r²SCAN+rVV10 predicts that a Bi(TeO3)I(100) slab (P2_1/c) (I termination above Te) has a surface energy σ of 0.2 J/m2.
r²SCAN+rVV10 predicts that the (103) surface of Ba7Bi3O2 (I4/mmm) (ending in half a plane of Bi over Ba) has a surface energy σ of 0.6 J/m2.
r²SCAN gives a ThCo2Sn2(101) slab (P4/nmm) (Th termination above CoSn) a surface energy σ of 1.4 J/m2.
r²SCAN predicts that the (001) surface of PtSn4 (Ccce) (ending in 2 Sn over Pt) has a surface energy σ of 0.7 J/m2.
r²SCAN+rVV10 predicts that an Y2PTe(10-11) slab (P6_3/mmc) (a half-occupied layer of P termination above Te) has a surface energy σ of 1.2 J/m2.
r²SCAN gives a C15 YCo2(100) slab (a half-occupied layer of Y termination above 2 Co) a surface energy σ of 1.6 J/m2.
r²SCAN gives the (010) surface of Ba2Ca3Mg2 (Cmmm) (ending in Ba over Mg) a surface energy σ of 0.2 J/m2.
r²SCAN+rVV10 predicts that a HfSe2(0001) slab (R-3m) (Se termination above Hf) has a surface energy σ of 0.1 J/m2.
r²SCAN predicts that a Mn6N(010) slab (C2/m) (a half-occupied layer of Mn2N termination above 2 Mn) has a surface energy σ of 1.7 J/m2.
r²SCAN predicts that a V6O13(012) slab (Fmmm) (0.5 O (out of VO) termination above V) has a surface energy σ of 1.4 J/m2.
r²SCAN predicts that a 9R Cu(01-12) slab (a half-occupied layer of Cu termination above Cu and Cu) has a surface energy σ of 1.8 J/m2. When Cu (fcc, Fm-3m) is measured, the mean surface energy is 1.7 J/m².
r²SCAN gives a perovskite LaYO3(001) slab (2 O termination above O) a surface energy σ of 1.2 J/m2.
r²SCAN predicts that the (110) surface of La4Ge3 (I-43d) (ending in half a plane of La over LaGe) has a surface energy σ of 1.2 J/m2.
r²SCAN gives a Mo2Si(101) slab (I4/mcm) (Mo termination above Si) a surface energy σ of 2.5 J/m2.
r²SCAN predicts that an IrGe(011) slab (Pnma) (Ge termination above Ir) has a surface energy σ of 1.4 J/m2.
r²SCAN+rVV10 predicts that the (001) surface of C22H18CuLu2N2O18 (P-1) (ending in H (out of HO) over O (out of HO) and CO) has a surface energy σ of 0.4 J/m2.
r²SCAN predicts that an Y2HfIr3(100) slab (P4/mmm) (a half-occupied layer of Ir termination above Y2Hf) has a surface energy σ of 1.9 J/m2.
r²SCAN predicts that a La3CrN5(112) slab (I4/mcm) (a half-occupied layer of La termination above N) has a surface energy σ of 1.2 J/m2.
r²SCAN gives a Sr2Pb2EuCu3O8(101) slab (P4/mmm) (0.5 O (out of CuO2) termination above a half-occupied layer of Cu, CuO1.5 (out of CuO2) and O) a surface energy σ of 0.9 J/m2.
r²SCAN predicts that a Sc2NiSi2(010) slab (C2/m) (Sc2NiSi2 termination above Sc2NiSi2) has a surface energy σ of 2.0 J/m2.
r²SCAN predicts that a EuPd2P2(103) slab (I4/mmm) (Pd termination above P) has a surface energy σ of 0.9 J/m2.
r²SCAN predicts that a Nd3NiGaS7(10-10) slab (P6_3) (a half-occupied layer of Ni termination above 2 S) has a surface energy σ of 0.7 J/m2.
r²SCAN gives a BaSr2FeO5(001) slab (Immm) (Sr termination above O) a surface energy σ of 1.0 J/m2.
r²SCAN gives a Mg3Pd4In(101) slab (I4/mmm) (a half-occupied layer of Mg termination above Pd, Mg, Pd and In) a surface energy σ of 1.3 J/m2.